Computed values

Ir4Ni in R-3m, #166, (0001) in-plane biaxial strain of -3%; rev-vdW-DF2; density of states within about 0.2 eV of the Fermi level 1.168 states/eV per atom
MgNb2Rh3 in P4/mmm; DFT-LDA (remark: doubtful: the average over energy may be far from the value at the Fermi level itself, and can even change the other way); density of states within about 0.2 eV of the Fermi level 0.887 states/eV per atom
L12 Cu3Ag in Pm-3m, #221; MS2; density of states within about 0.2 eV of the Fermi level 0.303 states/eV per atom
ZrMnPt in P4/nmm, #129; r²SCAN (remark: not the ground state); density of states within about 0.2 eV of the Fermi level 0.578 states/eV per atom; spin polarisation near the Fermi level -33.99 %; largest spin moment on one atom 4.248 μB
HfScB4 in P6/mmm; GGA-PBEsol; density of states within about 0.2 eV of the Fermi level 0.220 states/eV per atom; shear modulus (Hill average) 229.2 GPa; Young's modulus (Hill average) 515.0 GPa; elastic constant C11 572.5 GPa; elastic constant C12 53.95 GPa; elastic constant C13 99.28 GPa
YTi2Al6 in P6/mmm, #191, at the lattice parameters of YSc2Al6; r²SCAN+SOC; density of states within about 0.2 eV of the Fermi level 0.489 states/eV per atom
V5Al in Cmmm, at 15 GPa; WC; density of states within about 0.2 eV of the Fermi level 0.970 states/eV per atom
Nb4Au in I4/m, #87; SOGGA11; density of states within about 0.2 eV of the Fermi level 0.963 states/eV per atom
Sn3Ge2Si in P3m1, #156; OFR2; density of states within about 0.2 eV of the Fermi level 0.015 states/eV per atom
YSc2In3 in P4/mmm, #123; r²SCAN; density of states within about 0.2 eV of the Fermi level 0.555 states/eV per atom; Drude plasma energy (mean over directions) 3.055 eV; Drude plasma energy (in the basal plane) 3.314 eV; Drude plasma energy (along c) 2.457 eV; resistivity times mean free path, ρλ (mean over directions) 25.14 10⁻¹⁶ Ω m²; resistivity times mean free path, ρλ (in the basal plane) 21.99 10⁻¹⁶ Ω m²
rocksalt HfN, (111) in-plane biaxial strain of +2%; DFT-LDA; density of states within about 0.2 eV of the Fermi level 0.292 states/eV per atom; mean Fermi velocity 11.01 10⁵ m/s; energy relative to the unstrained cell 13.46 meV/atom; mean in-plane stress, positive in tension 9.723 GPa
WZrTa2Ge2 in I4mm, #107; WC; density of states within about 0.2 eV of the Fermi level 0.567 states/eV per atom
Au2Cu2SnBi in I4mm; r²SCAN+rVV10; density of states within about 0.2 eV of the Fermi level 0.297 states/eV per atom
PdIn in P213; GGA-PBEsol; density of states within about 0.2 eV of the Fermi level 0.283 states/eV per atom
SnSiGe2 in P3m1; LDA (VWN); density of states within about 0.2 eV of the Fermi level 0.100 states/eV per atom
CaCdGa3 in I-4m2, #119; DFT-LDA; density of states within about 0.2 eV of the Fermi level 0.226 states/eV per atom